DFT results

* LiInO₂ [No. 194]: DFT-PBEsol volume per atom 13 A^3/atom